Q: What does SevenNet-0 (machine-learned potential) give for Sr6SnPbO2 (Fm-3m) (constrained to the Ca6SnPbO2 lattice)?
A: The longitudinal speed of sound in a polycrystal is 5.145 km/s, the transverse speed of sound in a polycrystal is 2.597 km/s and the elastic Debye temperature is 305.0 K.